Computed values

crystal, space group, case, functional, remark, result
alpha-Al2O3, -, "defect pair of Si replacing Al and Si replacing Al, charge -1, spin 1/2, about C3 symmetry, nucleus: Al with 6 O at 1.84 to 2.01 Å, 4.37 Å from the atom with the most spin, mean of 3 alike", DFT-HSE06, this charge is never the stable one, ²⁷Al quadrupolar coupling constant 3.12 MHz; EFG asymmetry parameter η 0.25; ∫(ρ↑ − ρ↓) dV over the atom's Voronoi cell 0.003 electrons; l = 0 projected spin population in the atom's PAW sphere 0.001 electrons; spin-up minus spin-down p occupation in the atom's PAW sphere 0.001 electrons
rutile SnO2, P4_2/mnm, "Zn replacing Sn, net spin 1 μB at charge -1 and 0 μB at charge -2", HSE06 + one-dimensional multiphonon theory, "the carrier changes its orbital on the way; other routes probably dominate; depends on where the coupling is taken; such values missed their lab check badly, and real capture can be far faster", "electron capture cross-section σn at room temperature via direct multiphonon emission, defect charge q = -1 before capture 1.4e-21 cm²; electron capture cross-section σn at 150 K via direct multiphonon emission, defect charge q = -1 before capture 3.8e-22 cm²; electron capture cross-section σn at 450 K via direct multiphonon emission, defect charge q = -1 before capture 2.4e-21 cm²; electron capture coefficient Cn at room temperature by direct multiphonon capture, initial charge state -1 3.4e-14 cm³/s; activation energy of the electron capture cross-section near 300 K, charge state -1 0.04 eV"
wurtzite ZnO, -, "defect pair of F replacing O and the Zn vacancy, net spin 1 μB at charge 0 and 0 μB at charge -1", DFT-r2SCAN, such values missed their lab check, free-to-bound emission linewidth at 0 K (electron capture in charge state 0) 0.31 eV
an interstitial O2 molecule in amorphous In-Ga-Zn oxide (In:Ga:Zn = 5:1:6), -, "at a site beside a void where it rests at charge 0 as a triplet O2 molecule, with O bonded to no metal, and O bonded to Zn at 2.32 Å, Fermi level at the conduction band minimum, against O2 gas", DFT-HSE06, "a learned potential made the glass; not checked against measurements, and a related check on crystals missed; without dispersion; one site in one model", "E_form, charge state -1 0.58 eV"
beta-Si3N4, P63/m, "Ge on Si's site next to Si on N's site, charge +2, spin 1/2, on the N site with 3 Si at a mean 1.74 Å, about Cs symmetry, nucleus: N with 3 Si at 1.72 to 1.74 Å, 3.99 Å from the atom with the most spin, mean of 2 alike", DFT-HSE06, -, isotropic hyperfine parameter A_iso of ¹⁴N 1.71 MHz; ¹⁴N anisotropic hyperfine constant b (A∥ = a + 2b) 0.60 MHz; e²Qq/h (¹⁴N) -2.29 MHz; EFG asymmetry parameter η 0.19; ∫(ρ↑ − ρ↓) dV over the atom's Voronoi cell 0.009 electrons; l = 0 projected spin population in the atom's PAW sphere 0.001 electrons
N in place of O at the 180° domain wall on (010) in polar orthorhombic (Pca21) HfO2, -, "with the tetragonal pattern kept and the polar layers in register, at +1% biaxial strain across the polar axis, charge -1, defect at (0.25, 0.75, 0.25) of the non-polar parent's cell, 3-fold O site, one defect per 53 Å² of wall", r²SCAN on r²SCAN+rVV10 geometries, "not checked against measurements; uncorrected for its images' field, which can attract the wall", "E_bind (defect–wall, positive when attractive) 0.102 eV; abs(ΔE) between the two domains 0.000 eV"
OH-terminated α-cristobalite SiO2(101) with 4.9 single Si-OH groups per nm², -, "band of the Hf-Cl stretch of Cl bonded to Hf (the higher in wavenumber of 2 such; one mode per cell) at the reacting site after the step O-HfCl3* + MeOH → O-HfCl2(OMe)* + HCl (earlier: HfCl4 binds at O-H and loses Cl as HCl), 1.6 nm² cell", DFT-PBEsol, "such values missed their lab check in r2SCAN+rVV10; the product may have lower forms; less sure, as it couples to atoms that were held", harmonic normal-mode frequency 368 cm⁻¹
Cu, Fm-3m, "Be migration by the vacancy mechanism, on Cu's site, paired with a vacancy of Cu", DFT-r2SCAN, not checked against measurements, "activation energy for migration in three dimensions 0.65 eV; E_saddle,max (solute hops) − E_min (solute–vacancy pair) 0.64 eV; solute–vacancy binding enthalpy at 0 K (positive when the pair is bound) 0.03 eV"
AbbA-BccB-CaaC-BccB-stacked 4-layer GaS, -, "sites lettered from the bottom, anions in capitals", r²SCAN+rVV10, not checked against measurements, "layer-resolved CBM weight (layer 1, numbered bottom to top) 16 %; layer-resolved CBM weight (layer 2, numbered bottom to top) 39 %; layer-resolved CBM weight (layer 3, numbered bottom to top) 40 %; layer-resolved CBM weight (layer 4, numbered bottom to top) 5 %"
Si vacancy near the interface of nitrided SiO2 on the polar faces of 4H-SiC, -, "5.8 Å into the 4H-SiC from interface 1, the Si face, (0001), of 4H-SiC against nitrided SiO2, at a site bonded to 4 C", DFT-r2SCAN, one site in one model; a metastable level in HSE06; the defect moves or rebonds away from this site; includes a wider rearrangement of the stack; the same calculation in HSE06 missed its lab check, Fermi level above the 4H-SiC VBM at which charge states +1 and -1 have equal formation energy 1.54 eV
amorphous ternary oxide containing indium and gallium in a mole ratio of 3 to 1, -, "H atom (neighbours In at 1.81 Å (which has 5 O), In at 1.92 Å (5 O); nearest O at 2.60 and 2.61 Å; H at 2.06 Å) at an O vacancy holding two H (charge 0; as two H on metals; the missing O was bonded to 4 In; nearest metals In at 2.2 Å, In at 2.2 Å, In at 2.2 Å, In at 2.4 Å and In at 3.7 Å)", LAK on r²SCAN geometries, "such values missed their lab check, which had only other elements; a learned potential made the glass", nuclear quadrupole coupling constant C_Q of ²H 0.057 MHz; EFG asymmetry parameter η 0.51
wurtzite GaN, P6_3mc, "defect pair of In replacing Ga and the Ga vacancy, charge -1, spin 1, about Cs symmetry, nucleus: N with 3 Ga at 1.92 to 1.93 Å, with the most spin, mean of 2 alike", DFT-HSE06, -, isotropic hyperfine parameter A_iso of ¹⁴N 19.1 MHz; ¹⁴N anisotropic hyperfine constant b (A∥ = a + 2b) 19.0 MHz; e²Qq/h (¹⁴N) 4.03 MHz; EFG asymmetry parameter η 0.04; ∫(ρ↑ − ρ↓) dV over the atom's Voronoi cell 0.835 electrons; l = 0 projected spin population in the atom's PAW sphere 0.024 electrons